Relaxed structures from a DFT study of these cases:
- Cu on Ga's site with added H near the interface of amorphous HfO2 on amorphous InGaZnO4
- Cu on Ga's site near the interface of amorphous HfO2 on amorphous InGaZnO4

They can include metastable forms and reference structures, such as a clean host or a free molecule. Learned potentials proposed many of the starting structures, and made any amorphous part.

A periodic cell (CuGa19HHf40In20O160Zn20, charge +3), relaxed in r2SCAN:
261
Lattice="11 0 0 0 11 0 0 0 26.3517" pbc="T T T"
O 7.856 1.017 0.103
O 6.064 8.396 0.116
In 1.722 9.311 0.238
O 4.41 5.705 0.417
O 5.182 0.091 0.47
Ga 0.891 4.339 0.718
O 3.446 8.261 0.651
In 9.527 2.18 0.886
O 10.387 5.599 0.875
Zn 5.211 2.042 0.981
O 0.209 7.96 1.121
Zn 6.985 7.511 1.605
O 7.608 9.783 1.565
O 7.186 5.427 1.69
In 4.831 9.563 1.817
In 1.877 1.049 1.904
In 9.706 9.552 1.855
O 0.748 10.296 1.86
O 0.756 2.851 1.993
O 1.863 5.371 1.985
Zn 7.236 0.599 2.062
O 3.656 2.162 2.199
Ga 9.013 5.511 2.223
In 3.651 6.6 2.191
O 6.619 2.417 2.341
O 8.776 7.459 2.303
Ga 0.669 6.775 2.479
O 9.231 3.666 2.637
O 9.211 0.874 2.669
O 5.36 7.75 2.784
O 3.209 10.451 2.838
Zn 2.965 3.785 2.919
Zn 6.211 4.213 2.926
O 2.005 7.834 3.128
O 5.869 10.88 3.428
O 4.525 4.899 3.485
O 10.459 5.937 3.63
Ga 1.629 9.618 3.589
Zn 4.225 0.942 3.704
Zn 8.179 2.446 3.844
In 0.105 3.845 3.803
O 10.301 9.285 3.924
O 1.211 0.607 4.109
O 7.659 5.973 4.538
In 9.104 7.6 4.533
In 10.171 0.36 4.598
O 2 3.995 4.604
In 5.778 7.146 4.749
Ga 6.798 10.358 4.913
O 6.793 3.274 5.003
O 3.674 6.828 5.001
O 7.255 8.63 5.011
O 10.184 2.633 5.207
O 8.145 0.649 5.271
O 3.752 1.704 5.402
O 2.047 9.428 5.461
In 3.631 4.813 5.596
Ga 7.268 4.804 5.911
Zn 5.456 2.168 5.986
In 2.006 0.62 6.095
Ga 2.989 8.015 6.176
O 5.633 5.579 6.345
O 5.973 0.051 6.459
O 9.91 7.505 6.48
O 10.908 10.724 6.505
O 4.724 8.48 6.809
Zn 0.375 8.786 6.767
Ga 10.633 3.048 6.955
Ga 7.742 0.981 7.097
O 8.318 4.901 7.429
O 1.801 7.427 7.438
O 0.064 4.756 7.461
O 0.994 1.908 7.621
O 3.266 4.458 7.627
Ga 9.758 6.095 7.601
Ga 4.813 10.132 7.576
O 6.479 2.312 7.657
Zn 5.554 6.95 7.744
O 3.093 10.757 7.743
O 9.177 2.17 7.787
Zn 1.731 5.602 8.121
O 8.354 10.654 8.221
In 10.373 0.367 8.435
O 7.168 7.338 8.712
O 0.568 9.543 8.852
In 7.803 3.453 8.954
Zn 5.465 1.545 9.178
Zn 2.009 2.235 9.19
Ga 4.18 4.539 9.303
O 4.525 6.417 9.295
Ga 2.331 9.983 9.279
O 5.547 10.547 9.268
O 10.221 6.662 9.357
In 7.517 9.218 9.407
O 3.949 2.652 9.619
O 3.657 8.853 9.894
O 6.115 4.456 10.026
O 2.404 5.39 10.141
Ga 10.883 8.318 10.08
O 2.264 0.445 10.356
O 10.195 0.995 10.379
O 7.031 1.855 10.35
In 6.345 6.586 10.566
Ga 3.156 7.137 10.563
O 9.291 9.07 10.628
O 8.926 3.938 10.673
Ga 9.597 5.673 10.805
Cu 4.705 10.033 10.929
O 1.409 2.753 10.976
O 1.407 7.924 11.06
O 6.536 8.687 11.222
H 5.922 1.076 11.329
In 8.466 0.704 11.37
Zn 0.71 0.617 11.588
In 3.404 1.898 11.635
Zn 6.894 3.468 11.721
Ga 1.702 4.426 11.676
O 8.176 6.414 11.674
O 5.163 0.66 11.803
O 10.978 5.201 11.908
O 4.545 6.773 11.912
O 3.505 3.955 12.185
O 4.046 9.452 12.517
In 9.9 3.274 12.553
In 8.552 8.463 12.559
O 0.274 9.965 12.553
O 7.965 2.208 12.874
Ga 4.485 5.255 12.927
Ga 1.05 8.345 12.948
O 8.12 10.549 13.016
Zn 5.496 8.329 13.137
O 10.783 1.545 13.191
O 6.218 4.585 13.182
O 2.664 0.999 13.343
O 2.009 6.699 13.435
O 10.383 7.502 13.361
O 1.133 3.913 13.598
Zn 7.744 5.877 13.784
O 7.13 7.699 13.861
O 9.363 4.659 14.034
Zn 10.253 10.709 13.954
Zn 3.306 10.273 14.129
Hf 0.215 5.76 14.156
Hf 1.432 2.108 14.482
Hf 7.431 1.004 14.609
O 1.856 8.886 14.693
O 4.274 5.543 14.752
O 5.665 2.288 15.042
O 4.663 8.377 15.018
Hf 3.008 7.157 15.233
Hf 5.694 4.257 15.405
O 8.96 10.907 15.401
O 0.665 0.335 15.512
O 8.43 2.396 15.716
O 6.085 10.87 15.678
O 2.883 2.631 15.833
O 7.338 5.283 15.754
O 1.644 5.696 15.814
O 0.094 2.81 15.929
O 10.197 6.054 15.938
O 3.364 10.739 16.019
Hf 9.205 4.293 16.222
Hf 4.532 1.282 16.488
Hf 9.999 1.177 16.58
Hf 5.818 9.03 16.618
Hf 1.31 9.758 16.696
O 7.53 8.141 16.864
O 2.425 7.897 17.088
O 10.824 8.293 17.12
O 5.378 4.243 17.324
Hf 0.624 6.446 17.448
Hf 1.781 3.371 17.475
O 10.9 4.357 17.642
O 5.063 7.378 17.694
O 10.493 10.631 17.835
O 5.842 1.45 18.019
O 8.314 4.628 17.988
Hf 6.756 6.11 18.087
Hf 9.046 8.794 18.104
O 3.476 2.278 18.247
O 9.353 2.027 18.305
O 2.284 10.288 18.315
O 5.154 9.872 18.441
O 2.132 5.158 18.538
O 8.003 10.456 18.575
O 1.038 2.007 18.667
Hf 3.565 8.505 18.945
Hf 5.222 3.211 19.136
O 8.115 7.202 19.131
Hf 9.855 3.823 19.318
O 10.601 6.108 19.308
Hf 9.657 0.471 19.642
O 5.84 5.308 19.649
O 1.67 7.771 19.626
Hf 6.317 0.226 19.722
Hf 2.558 0.853 19.664
O 9.981 8.858 19.971
O 6.847 2.487 20.14
O 4.561 1.258 20.349
Hf 1.41 5.768 20.365
O 0.497 0.166 20.599
O 8.644 4.816 20.559
O 4.288 7.586 20.583
O 2.999 9.909 20.574
O 0.458 4.035 20.724
O 9.665 2.25 20.789
O 4.171 3.825 20.766
O 8.106 0.182 20.936
Hf 9.275 6.76 20.862
Hf 0.814 9.113 20.996
O 2.277 1.983 21.384
O 5.976 9.915 21.41
Hf 4.701 5.717 21.539
Hf 7.565 3.499 21.706
O 0.189 7.034 21.727
O 7.882 7.835 21.833
Hf 0.388 2.242 21.872
O 2.582 5.946 21.971
Hf 4.183 9.21 22.209
Hf 4.133 2.323 22.294
O 6.535 5.175 22.267
Hf 7.901 9.785 22.393
O 2.083 8.693 22.579
O 10.035 9.553 22.575
O 4.037 0.211 22.815
O 6.174 2.402 22.867
O 8.99 5.676 22.852
O 5.097 7.362 23.049
O 4.171 4.278 23.181
O 8.699 2.919 23.285
Hf 1.541 6.964 23.432
O 0.601 0.808 23.452
O 0.406 3.393 23.518
Hf 7.258 6.716 23.518
O 8.496 0.116 24.043
O 7.243 8.749 24.112
O 3.264 2.11 24.274
Hf 9.697 4.417 24.363
Hf 10.397 10.416 24.369
O 3.974 9.251 24.48
O 6.105 0.306 24.575
Hf 7.289 2.001 24.582
O 0.106 6.024 24.587
O 2.968 6.329 24.693
Hf 4.107 0.226 24.85
O 5.894 5.833 24.865
O 0.605 8.633 24.882
Hf 1.197 2.059 24.999
Hf 3.999 4.34 25.144
O 8.492 6.309 25.242
Hf 4.587 7.421 25.287
O 5.578 3.068 25.713
O 8.251 3.573 25.661
Hf 7.265 10.012 25.772
O 10.775 0.816 25.928
O 10.758 3.351 25.921
Hf 10.159 7.265 25.859
O 9.286 9.241 25.93
O 2.276 3.677 26.006
O 2.374 0.375 26.104
Zn 6.86 4.839 26.235

A periodic cell (CuGa19HHf40In20O160Zn20, charge +3), relaxed in r2SCAN:
261
Lattice="11 0 0 0 11 0 0 0 26.3517" pbc="T T T"
O 7.852 1.014 0.109
O 6.069 8.391 0.117
In 1.726 9.305 0.234
O 4.407 5.713 0.432
O 5.18 0.095 0.466
Ga 0.891 4.343 0.714
O 3.451 8.263 0.663
In 9.531 2.182 0.897
O 10.382 5.595 0.882
Zn 5.222 2.047 0.992
O 0.208 7.963 1.119
Zn 6.992 7.524 1.617
O 7.597 9.784 1.57
O 7.184 5.427 1.708
In 4.831 9.572 1.822
In 1.885 1.052 1.909
In 9.713 9.579 1.851
O 0.764 10.297 1.851
O 0.758 2.855 1.988
O 1.867 5.378 1.974
Zn 7.248 0.607 2.057
O 3.664 2.164 2.196
Ga 9.012 5.51 2.236
In 3.66 6.607 2.23
O 6.645 2.423 2.346
O 8.785 7.467 2.288
Ga 0.67 6.777 2.471
O 9.234 0.834 2.636
O 9.226 3.658 2.652
O 5.374 7.767 2.794
Zn 2.961 3.783 2.909
O 3.219 10.461 2.852
Zn 6.226 4.214 2.97
O 2.002 7.84 3.121
O 5.88 10.905 3.4
O 4.52 4.888 3.473
O 10.458 5.943 3.626
Ga 1.626 9.624 3.581
Zn 4.237 0.959 3.717
In 0.113 3.854 3.797
Zn 8.177 2.466 3.902
O 10.319 9.296 3.914
O 1.214 0.626 4.094
O 7.662 6.008 4.537
In 9.12 7.617 4.527
In 10.179 0.372 4.595
O 2.002 4.018 4.592
In 5.794 7.217 4.782
Ga 6.82 10.406 4.888
O 6.756 3.317 5.017
O 3.683 6.847 4.952
O 7.292 8.681 4.994
O 8.149 0.713 5.244
O 10.187 2.643 5.191
O 3.746 1.732 5.398
O 2.048 9.441 5.442
In 3.65 4.835 5.57
Ga 7.263 4.845 5.915
In 2.009 0.634 6.085
Zn 5.41 2.198 6.093
Ga 2.995 8.027 6.139
O 5.641 5.643 6.347
O 5.972 0.082 6.409
O 9.915 7.528 6.476
O 10.925 10.744 6.493
O 4.746 8.492 6.758
Zn 0.386 8.803 6.767
Ga 10.649 3.057 6.938
Ga 7.725 1.02 7.098
O 0.089 4.769 7.422
O 8.33 4.938 7.421
O 1.821 7.436 7.408
Ga 4.824 10.161 7.529
O 1.003 1.921 7.611
O 3.293 4.491 7.592
Ga 9.793 6.103 7.582
O 6.461 2.3 7.708
O 3.09 10.737 7.711
O 9.194 2.184 7.758
Zn 5.518 6.982 7.775
Zn 1.751 5.613 8.102
O 8.39 10.645 8.133
In 10.383 0.395 8.427
O 7.118 7.344 8.794
O 0.558 9.537 8.829
In 7.839 3.48 8.939
Zn 2.032 2.224 9.179
Ga 2.333 9.965 9.246
O 5.581 10.482 9.194
Ga 4.198 4.512 9.277
O 4.548 6.387 9.323
O 10.255 6.685 9.332
In 7.549 9.241 9.33
Zn 5.529 1.486 9.472
O 3.943 2.663 9.579
O 3.635 8.827 9.88
O 6.125 4.428 10.044
O 2.392 5.405 10.115
Ga 10.887 8.339 10.081
O 2.216 0.429 10.319
O 7.224 1.944 10.277
O 10.164 0.939 10.394
Ga 3.162 7.132 10.547
O 9.046 3.972 10.606
In 6.367 6.507 10.601
O 9.274 9.041 10.643
Ga 9.651 5.696 10.784
Cu 4.635 10.096 10.893
O 1.396 2.745 10.964
O 1.399 7.921 11.077
O 6.538 8.87 11.19
In 8.414 0.68 11.378
O 5.157 0.739 11.48
Zn 0.697 0.61 11.574
In 3.411 1.873 11.622
Ga 1.708 4.421 11.638
O 8.215 6.45 11.647
Zn 6.788 3.327 11.718
O 0.015 5.236 11.924
O 4.591 6.789 11.917
H 6.79 9.566 11.851
O 3.503 3.961 12.15
In 9.885 3.263 12.484
O 0.233 9.925 12.541
In 8.707 8.433 12.646
O 4.105 9.523 12.555
O 7.966 2.177 12.887
Ga 4.479 5.246 12.917
O 7.845 10.456 12.918
Ga 1.091 8.329 12.956
O 10.779 1.548 13.173
O 6.207 4.543 13.15
O 2.61 1.007 13.329
Zn 5.416 8.274 13.267
O 10.438 7.488 13.425
O 2.043 6.685 13.451
O 1.163 3.907 13.595
Zn 7.745 5.833 13.747
O 7.148 7.666 13.771
O 9.38 4.629 14.008
Zn 10.379 10.721 13.996
Zn 3.285 10.316 14.119
Hf 0.244 5.716 14.16
Hf 1.417 2.125 14.48
Hf 7.383 0.973 14.577
O 4.283 5.525 14.746
O 1.867 8.877 14.702
O 5.626 2.257 15.028
O 4.679 8.309 15.128
Hf 3.007 7.136 15.26
O 8.96 10.893 15.286
Hf 5.692 4.23 15.396
O 0.655 0.32 15.518
O 8.375 2.356 15.72
O 7.344 5.242 15.71
O 6.079 10.847 15.708
O 2.86 2.617 15.848
O 1.654 5.66 15.832
O 0.039 2.785 15.916
O 10.201 6.013 15.933
O 3.348 10.732 16.026
Hf 9.194 4.258 16.203
Hf 4.512 1.266 16.495
Hf 9.951 1.151 16.552
Hf 5.821 9.024 16.675
Hf 1.305 9.738 16.708
O 7.519 8.091 16.885
O 2.409 7.876 17.11
O 10.81 8.266 17.128
O 5.386 4.236 17.322
Hf 1.772 3.356 17.491
Hf 0.606 6.416 17.451
O 10.897 4.333 17.646
O 5.061 7.379 17.774
O 10.465 10.61 17.809
O 5.828 1.439 18.03
O 8.312 4.617 17.973
Hf 6.756 6.096 18.104
Hf 9.039 8.764 18.12
O 9.343 2.005 18.291
O 3.47 2.267 18.259
O 2.262 10.268 18.332
O 5.13 9.878 18.475
O 2.125 5.141 18.554
O 7.981 10.43 18.561
O 1.032 1.99 18.681
Hf 3.547 8.49 18.971
Hf 5.215 3.206 19.14
O 8.109 7.182 19.159
Hf 9.84 3.804 19.311
O 10.591 6.098 19.317
Hf 9.656 0.448 19.631
Hf 6.311 0.22 19.735
Hf 2.55 0.837 19.676
O 5.838 5.291 19.665
O 1.664 7.759 19.655
O 9.975 8.868 19.975
O 6.838 2.477 20.146
O 4.554 1.249 20.362
Hf 1.397 5.755 20.376
O 0.492 0.155 20.601
O 8.635 4.795 20.559
O 4.278 7.581 20.616
O 2.991 9.902 20.593
O 0.44 4.023 20.729
O 9.661 2.226 20.776
O 4.162 3.818 20.773
O 8.104 0.162 20.926
Hf 9.266 6.728 20.883
Hf 0.803 9.105 21.013
O 2.268 1.974 21.39
O 5.971 9.91 21.427
Hf 4.69 5.707 21.554
Hf 7.552 3.498 21.712
O 0.176 7.022 21.742
O 7.88 7.824 21.845
Hf 0.375 2.231 21.87
O 2.569 5.932 21.984
Hf 4.175 9.199 22.226
Hf 4.123 2.318 22.299
O 6.525 5.172 22.279
Hf 7.904 9.775 22.395
O 2.076 8.682 22.595
O 10.036 9.547 22.581
O 4.035 0.207 22.821
O 6.163 2.399 22.875
O 8.977 5.667 22.864
O 5.093 7.356 23.072
O 4.164 4.274 23.19
O 8.692 2.909 23.282
Hf 1.53 6.954 23.443
O 0.597 0.801 23.455
O 0.394 3.385 23.518
Hf 7.251 6.712 23.533
O 8.493 0.112 24.045
O 7.245 8.747 24.115
O 3.259 2.103 24.275
Hf 9.691 4.411 24.362
Hf 10.395 10.413 24.377
O 3.965 9.25 24.494
O 6.103 0.302 24.577
Hf 7.283 1.999 24.583
O 0.094 6.019 24.6
O 2.96 6.325 24.705
Hf 4.103 0.227 24.859
O 5.88 5.819 24.879
O 0.595 8.628 24.887
Hf 1.192 2.056 25.001
Hf 4.001 4.339 25.152
O 8.474 6.312 25.26
Hf 4.578 7.418 25.304
O 5.575 3.063 25.719
O 8.245 3.571 25.659
Hf 7.261 10.009 25.771
O 10.77 0.815 25.928
O 10.754 3.35 25.924
Hf 10.146 7.263 25.872
O 9.281 9.246 25.939
O 2.274 3.676 26.003
O 2.371 0.375 26.104
Zn 6.865 4.844 26.251

A periodic cell (CuGa19HHf40In20O160Zn20, charge +4, net moment 1 μB), relaxed in r2SCAN:
261
Lattice="11 0 0 0 11 0 0 0 26.3517" pbc="T T T"
O 7.835 0.981 0.115
O 6.05 8.368 0.128
In 1.733 9.312 0.231
O 5.186 0.074 0.454
O 4.353 5.704 0.466
Ga 0.931 4.369 0.712
O 3.428 8.229 0.718
In 9.499 2.203 0.873
O 10.415 5.624 0.927
Zn 5.232 2.036 0.982
O 0.198 8.003 1.101
Zn 6.977 7.484 1.617
O 7.583 9.793 1.586
O 7.178 5.412 1.725
In 4.828 9.574 1.822
In 9.721 9.61 1.839
O 0.771 10.327 1.835
In 1.899 1.068 1.914
O 1.937 5.46 1.911
Zn 7.247 0.616 2.05
O 0.862 2.928 2.027
O 3.692 2.156 2.193
O 6.686 2.433 2.307
Ga 9.007 5.518 2.27
O 8.783 7.484 2.271
Ga 0.64 6.775 2.417
In 3.616 6.694 2.492
O 9.238 0.831 2.609
O 9.247 3.657 2.646
O 5.402 7.794 2.827
Zn 2.942 3.779 2.877
O 3.217 10.449 2.864
Zn 6.217 4.196 2.989
O 1.908 7.854 3.178
O 5.893 10.934 3.385
O 4.508 4.871 3.463
O 10.457 5.954 3.623
Ga 1.58 9.653 3.59
Zn 4.227 0.954 3.724
In 0.119 3.873 3.819
Zn 8.19 2.487 3.907
O 10.341 9.329 3.901
O 1.213 0.649 4.091
O 7.694 6.039 4.545
In 9.161 7.642 4.526
In 10.18 0.396 4.601
O 2.014 4.088 4.571
In 5.856 7.275 4.827
O 3.717 6.87 4.881
Ga 6.837 10.441 4.876
O 6.747 3.348 4.992
O 7.349 8.731 4.991
O 8.152 0.755 5.234
O 10.187 2.655 5.195
O 3.742 1.754 5.391
O 2.058 9.465 5.44
In 3.68 4.84 5.556
Ga 7.274 4.863 5.909
In 2.014 0.642 6.09
Zn 5.404 2.208 6.098
Ga 3.004 8.035 6.09
O 5.653 5.675 6.33
O 5.972 0.094 6.392
O 9.932 7.536 6.478
O 10.931 10.748 6.489
O 4.765 8.487 6.715
Zn 0.407 8.805 6.774
Ga 10.648 3.06 6.949
Ga 7.73 1.031 7.1
O 0.099 4.772 7.411
O 8.338 4.938 7.415
O 1.851 7.419 7.359
Ga 4.837 10.155 7.512
O 1.006 1.923 7.609
O 3.323 4.496 7.574
Ga 9.803 6.106 7.577
O 6.465 2.309 7.698
O 3.106 10.734 7.703
O 9.197 2.184 7.764
Zn 5.505 6.986 7.787
Zn 1.769 5.606 8.08
O 8.392 10.641 8.114
In 10.384 0.387 8.425
O 7.113 7.343 8.791
O 0.572 9.523 8.819
In 7.836 3.484 8.94
Zn 2.028 2.215 9.183
Ga 2.345 9.962 9.235
O 5.589 10.468 9.179
Ga 4.203 4.503 9.275
O 4.547 6.38 9.326
O 10.264 6.682 9.326
In 7.563 9.237 9.322
Zn 5.528 1.473 9.466
O 3.943 2.655 9.569
O 3.637 8.813 9.866
O 6.123 4.423 10.044
O 2.391 5.394 10.099
Ga 10.898 8.332 10.08
O 2.217 0.421 10.313
O 7.219 1.943 10.273
O 10.158 0.925 10.391
Ga 3.161 7.122 10.546
O 9.057 3.966 10.594
In 6.365 6.504 10.601
O 9.287 9.037 10.638
Ga 9.656 5.692 10.777
Cu 4.636 10.08 10.88
O 1.39 2.73 10.967
O 1.403 7.904 11.086
O 6.564 8.866 11.185
In 8.403 0.678 11.372
O 5.162 0.721 11.47
Zn 0.691 0.59 11.562
In 3.417 1.861 11.612
Ga 1.707 4.41 11.623
O 8.215 6.437 11.638
Zn 6.776 3.321 11.72
H 6.771 9.569 11.848
O 0.017 5.226 11.921
O 4.585 6.778 11.918
O 3.503 3.952 12.137
In 9.881 3.257 12.47
O 4.109 9.498 12.541
In 8.69 8.419 12.63
O 0.249 9.92 12.553
O 7.963 2.177 12.889
Ga 4.474 5.234 12.914
O 7.873 10.465 12.934
Ga 1.077 8.309 12.96
O 10.767 1.54 13.175
O 6.205 4.541 13.155
O 2.63 1.003 13.328
Zn 5.412 8.257 13.275
O 10.426 7.469 13.413
O 2.034 6.663 13.473
O 1.164 3.898 13.586
Zn 7.742 5.836 13.733
O 7.145 7.667 13.776
O 9.377 4.619 14.007
Zn 10.348 10.705 13.984
Zn 3.239 10.275 14.078
Hf 0.238 5.699 14.153
Hf 1.404 2.107 14.443
Hf 7.393 0.974 14.573
O 4.276 5.508 14.747
O 1.844 8.846 14.716
O 5.639 2.264 14.999
O 4.661 8.288 15.14
Hf 2.998 7.108 15.275
O 8.957 10.891 15.305
Hf 5.7 4.235 15.392
O 0.65 0.315 15.513
O 8.384 2.356 15.735
O 7.346 5.253 15.708
O 6.067 10.857 15.719
O 2.869 2.626 15.815
O 0.069 2.799 15.917
O 1.659 5.597 15.873
O 10.21 6.017 15.932
O 3.322 10.702 15.993
Hf 9.183 4.27 16.196
Hf 4.463 1.245 16.39
Hf 9.971 1.155 16.545
Hf 5.791 9.023 16.681
Hf 1.293 9.73 16.703
O 7.486 8.084 16.911
O 2.371 7.85 17.117
O 10.779 8.274 17.137
O 5.399 4.275 17.33
Hf 1.751 3.456 17.389
Hf 0.59 6.437 17.462
O 10.891 4.337 17.654
O 5.033 7.378 17.78
O 10.459 10.622 17.818
O 5.747 1.468 18.012
O 8.308 4.628 17.973
Hf 6.757 6.123 18.09
Hf 9.018 8.781 18.126
O 3.599 2.118 18.204
O 9.421 2.012 18.304
O 2.264 10.233 18.331
O 5.121 9.87 18.503
O 1.23 2.026 18.604
O 2.129 5.156 18.557
O 7.95 10.459 18.566
Hf 3.536 8.469 18.976
Hf 5.263 3.276 19.161
O 8.11 7.197 19.173
Hf 9.819 3.822 19.322
O 10.583 6.099 19.328
Hf 9.63 0.438 19.649
Hf 2.6 0.796 19.674
O 5.85 5.318 19.68
O 1.647 7.76 19.671
Hf 6.283 0.149 19.798
O 9.951 8.913 19.981
O 6.867 2.529 20.124
O 4.588 1.242 20.385
Hf 1.387 5.748 20.381
O 0.494 0.173 20.577
O 8.623 4.808 20.568
O 4.266 7.582 20.639
O 2.989 9.895 20.604
O 4.145 3.827 20.74
O 0.442 4.006 20.718
O 9.667 2.219 20.779
Hf 9.247 6.721 20.903
O 8.077 0.159 20.953
Hf 0.788 9.111 21.015
O 2.279 1.958 21.367
O 5.963 9.878 21.432
Hf 4.674 5.715 21.558
Hf 7.546 3.529 21.736
O 0.154 7.02 21.753
Hf 0.386 2.212 21.859
O 7.868 7.799 21.889
O 2.551 5.938 21.994
Hf 4.149 9.193 22.248
Hf 4.123 2.295 22.279
O 6.49 5.177 22.322
Hf 7.908 9.761 22.419
O 2.062 8.677 22.598
O 10.031 9.554 22.582
O 4.007 0.192 22.833
O 6.16 2.388 22.858
O 8.941 5.644 22.905
O 4.138 4.259 23.143
O 5.077 7.347 23.123
O 8.685 2.889 23.278
O 0.61 0.8 23.46
O 0.392 3.379 23.515
Hf 1.507 6.952 23.454
Hf 7.231 6.698 23.57
O 8.492 0.106 24.049
O 7.247 8.729 24.133
O 3.288 2.135 24.279
Hf 9.711 4.387 24.342
Hf 10.397 10.418 24.386
O 6.102 0.266 24.542
O 3.918 9.251 24.528
Hf 7.279 1.957 24.561
O 0.063 6.027 24.611
O 2.933 6.306 24.732
Hf 4.103 0.239 24.857
O 0.581 8.633 24.887
Hf 1.193 2.063 25.012
O 5.789 5.769 25.01
Hf 4.019 4.258 25.077
O 8.425 6.294 25.324
Hf 4.514 7.434 25.321
O 5.589 3.019 25.69
O 8.287 3.505 25.666
Hf 7.232 9.995 25.777
O 10.75 0.839 25.921
O 10.783 3.372 25.948
Hf 10.116 7.267 25.886
O 9.265 9.255 25.947
O 2.296 3.678 25.997
O 2.364 0.396 26.095
Zn 6.989 4.82 26.247
